DFT results

palladium chloride [#2]; r²SCAN+rVV10; computed energy band gap: 0.93 eV